Calculated properties

* WMoSeTe3 in P-3m1: rev-vdW-DF2 volume 24.2 Å³ per atom
* Si2C3 in R3m: GFN1-xTB (tight binding) (remark: doubtful: it relaxed to a cell whose proportions differ from the given one's by over 8%) volume 10.5 Å³ per atom
* TaNb3N4 in C2/m, at 5 GPa: DFT-r2SCAN volume 10.6 Å³ per atom
* NbWSe4 in P-3m1, -1.6% equibiaxial strain in (0001): rev-vdW-DF2 volume 20.7 Å³ per atom